{"formula": "monoclinic TaVO5", "sg": "P2_1/m, monoclinic", "case": "under biaxial strain of +1% in the (100) plane", "xc": "PET-OMAD-S (machine-learned potential)", "E_strain [meV/atom]": 3.337, "average in-plane stress (tensile positive) [GPa]": 4.122}
{"formula": "trigonal ordered Si0.25Ge0.75", "sg": "P3m1, trigonal", "case": "under biaxial strain of -1.5% in the (0001) plane", "xc": "GFN1-xTB (tight binding)", "E_strain [meV/atom]": 5.335, "average in-plane stress (tensile positive) [GPa]": -2.440}
{"formula": "cubic Fe15Co", "sg": "Pm-3m, cubic", "case": "+2% [001] uniaxial strain, lateral dimensions fixed", "xc": "GGA-PBEsol", "remark": "doubtful", "E_strain [meV/atom]": 3.848}
{"formula": "LiHgP", "sg": "F-43m", "case": "+2% biaxial strain in the (111) plane", "xc": "PET-MAD-S 1.6+D3(BJ) (machine-learned potential)", "E_strain [meV/atom]": 5.723, "average in-plane stress (tensile positive) [GPa]": 2.378}
{"formula": "monoclinic VWSi4", "sg": "C2/m, monoclinic", "case": "+3% [010] uniaxial strain, lateral dimensions fixed", "xc": "r²SCAN", "remark": "doubtful", "E_strain [meV/atom]": 11.85}
{"formula": "orthorhombic Pt3NiSi4", "sg": "Pmc2_1, orthorhombic", "case": "under biaxial strain of +1.5% in the (001) plane", "xc": "GGA-PBE", "remark": "doubtful", "E_strain [meV/atom]": 5.089}
{"formula": "cubic ETO (EuTiO3)", "sg": "Pm-3m, cubic", "case": "under biaxial strain of -2.4% in the (110) plane", "xc": "SevenNet-0 (machine-learned potential)", "E_strain [meV/atom]": 15.23, "average in-plane stress (tensile positive) [GPa]": -8.627}
{"formula": "cubic zinc arsenide (Zn3As2)", "sg": "Ia-3, cubic", "case": "(001) plane strained biaxially by +2%, remaining dimensions unchanged", "xc": "GGA-PBE", "E_strain [meV/atom]": 5.526, "average in-plane stress (tensile positive) [GPa]": 2.157}
{"formula": "beta-silicon nitride", "sg": "P6_3/m, hexagonal", "case": "sheared by +0.75% between the [11-20] and [1-100] axes", "xc": "SevenNet-0 (machine-learned potential)", "E_strain [meV/atom]": 0.201, "tangential stress [GPa]": 0.810}
{"formula": "SiGe", "sg": "Cm", "case": "+2.4% biaxial strain in the (001) plane", "xc": "GGA-PBEsol", "remark": "doubtful", "E_strain [meV/atom]": 12.32}
{"formula": "carbon (C)", "case": "two-dimensional crystal, isotropic in-plane strain of -0.5%", "xc": "LCBOP (force field)", "E_strain [meV/atom]": 1.687, "mean normal membrane stress (tension positive) [N/m]": -2.096}
{"formula": "rhombohedral silver orthoborate (Ag3BO3)", "sg": "R32, rhombohedral", "case": "uniaxial strain ε = +1.2% along [0001]", "xc": "DFT-LDA", "E_strain [meV/atom]": 0.332, "uniaxial stress (tension positive) [GPa]": 0.691}
{"formula": "tetragonal Li2MnCoAs2", "sg": "P-4m2, tetragonal", "case": "+1.6% [100] uniaxial strain, lateral dimensions fixed", "xc": "MACE-MPA-0 (machine-learned potential)", "E_strain [meV/atom]": 1.322, "uniaxial stress (tension positive) [GPa]": 1.752}
{"formula": "trigonal ordered Si0.5Ge0.25Sn0.25", "sg": "P3m1, trigonal", "case": "under biaxial strain of -3% in the (0001) plane", "xc": "GFN1-xTB (tight binding)", "E_strain [meV/atom]": 12.43, "average in-plane stress (tensile positive) [GPa]": -2.681}
{"formula": "Mo3InSe3", "sg": "P63/m", "case": "+3% uniaxial strain along [11-20], other dimensions held", "xc": "DFT-LDA", "E_strain [meV/atom]": 2.611, "uniaxial stress (tension positive) [GPa]": 1.294}
{"formula": "tetragonal Ba2ZrPbO6", "sg": "P4/mmm, tetragonal", "case": "uniaxial strain ε = -2% along [110]", "xc": "PET-OMat-S+D3(BJ) (machine-learned potential)", "E_strain [meV/atom]": 3.787, "uniaxial stress (tension positive) [GPa]": -3.946}
{"formula": "trigonal ordered ZnS0.5Se0.5", "sg": "P3m1, trigonal", "case": "under biaxial strain of -1.2% in the (0001) plane", "xc": "DFT-LDA", "E_strain [meV/atom]": 2.886, "average in-plane stress (tensile positive) [GPa]": -1.932}
{"formula": "wurtzite indium(III) phosphide", "sg": "P6_3mc, hexagonal", "case": "uniaxial strain ε = +1% along [0001]", "xc": "PET-MAD-S 1.6 (machine-learned potential)", "E_strain [meV/atom]": 0.906, "uniaxial stress (tension positive) [GPa]": 1.130}
{"formula": "C14 ScOs2", "case": "uniaxial strain ε = +1.5% along [1-100]", "xc": "PET-OMat-S (machine-learned potential)", "E_strain [meV/atom]": 1.885, "uniaxial stress (tension positive) [GPa]": 2.408}
{"formula": "rhombohedral Pd4Ni3", "sg": "R-3m, rhombohedral", "case": "under biaxial strain of +1% in the (0001) plane", "xc": "MEAM (force field)", "E_strain [meV/atom]": 2.611, "average in-plane stress (tensile positive) [GPa]": 3.037}
{"formula": "cubic Rb2AgCrF6", "sg": "Fm-3m, cubic", "case": "uniaxial strain ε = -3% along [110]", "xc": "SevenNet-0 (machine-learned potential)", "E_strain [meV/atom]": 1.672, "uniaxial stress (tension positive) [GPa]": -1.034}
{"formula": "TiW", "sg": "Pm-3m", "case": "-1% biaxial strain in the (001) plane", "xc": "EAM (force field)", "E_strain [meV/atom]": 3.176, "average in-plane stress (tensile positive) [GPa]": -3.055}
{"formula": "karrooite (magnesium dititanate)", "sg": "Cmcm, orthorhombic", "case": "(001) plane strained biaxially by +2%, remaining dimensions unchanged", "xc": "SevenNet-l3i5 (machine-learned potential)", "E_strain [meV/atom]": 11.59, "average in-plane stress (tensile positive) [GPa]": 7.560}
{"formula": "tetragonal Ba2ZrSnO6", "sg": "P4/mmm, tetragonal", "case": "under biaxial strain of +2.4% in the (110) plane", "xc": "SevenNet-0 (machine-learned potential)", "E_strain [meV/atom]": 14.86, "average in-plane stress (tensile positive) [GPa]": 6.300}
{"formula": "Sn5S3Se7", "sg": "P3m1", "case": "+3% biaxial strain in the (0001) plane, other dimensions held", "xc": "DFT-LDA", "E_strain [meV/atom]": 19.06, "average in-plane stress (tensile positive) [GPa]": 3.983}
{"formula": "orthorhombic CsCu2Cl3", "sg": "Cmcm, orthorhombic", "case": "under biaxial strain of +0.8% in the (001) plane", "xc": "r²SCAN", "E_strain [meV/atom]": 0.017, "average in-plane stress (tensile positive) [GPa]": 0.128}
{"formula": "monoclinic ordered GeS0.5Te0.5", "sg": "Pm, monoclinic", "case": "under biaxial strain of -0.8% in the (001) plane", "xc": "DFT-LDA", "E_strain [meV/atom]": 1.195, "average in-plane stress (tensile positive) [GPa]": -0.977}
{"formula": "rhombohedral zinc silicon nitride (ZnSiN2)", "sg": "R3m, rhombohedral", "case": "(0001) plane strained biaxially by -3%, remaining dimensions unchanged", "xc": "CHGNet 0.3.0 (machine-learned potential)", "E_strain [meV/atom]": 25.68, "average in-plane stress (tensile positive) [GPa]": -14.10}
{"formula": "B1 cadmium telluride", "case": "under biaxial strain of +0.5% in the (001) plane", "xc": "DFT-LDA", "remark": "doubtful: it includes the strain energy of another functional's geometry", "E_strain [meV/atom]": 2.224}
{"formula": "monoclinic zinc metasilicate (ZnSiO3)", "sg": "Cm, monoclinic", "case": "+2% [001] uniaxial strain, lateral dimensions fixed", "xc": "GGA-PBEsol", "E_strain [meV/atom]": 2.255, "uniaxial stress (tension positive) [GPa]": 3.469}
{"formula": "rhombohedral Mg2CdZn5O8", "sg": "R3m, rhombohedral", "case": "under biaxial strain of +0.75% in the (0001) plane", "xc": "SevenNet-0 (machine-learned potential)", "E_strain [meV/atom]": 0.926, "average in-plane stress (tensile positive) [GPa]": 1.520}
{"formula": "vacancy-ordered double perovskite cesium hexaiodotellurate", "case": "sheared by +3.6% between the [110] and [001] axes", "xc": "GGA-PBEsol", "E_strain [meV/atom]": 1.349, "tangential stress [GPa]": 0.278}